crystal	case	method	remark	XPS chemical shift of Zr 3d5/2 from the substrate component [eV]
bare monoclinic ZrO2(-111)	surface Zr atom (bonded to 6 O, and to N of the adsorbate; 0.8 Å below the adsorbate-free surface's top heavy atom) beside intact adsorbed SiMe3(NMe2), coverage 0.75 per nm²	HSE06 ΔSCF on r2SCAN+rVV10 geometries	its lab check passed, but had no case like this; less sure for a transition metal in a compound	-0.11